Computed values

Task: estimate the r²SCAN result for YWO$_{4}$ (P2/c).
Answer: shear modulus 70 GPa and Young's modulus 185 GPa

Q: What does r²SCAN give for Mo$_{3}$(OH)I$_{5}$ (C2/c)?
A: The shear modulus is 6 GPa and the Young's modulus is 15 GPa.

Task: estimate the r2SCAN+rVV10 result for Cs8PdI6 (P4/mmm).
Answer: shear modulus 5 GPa and Young's modulus 14 GPa

Q: What does r²SCAN give for NdRuSiH (P4/nmm)?
A: The shear modulus is 68 GPa and the Young's modulus is 165 GPa.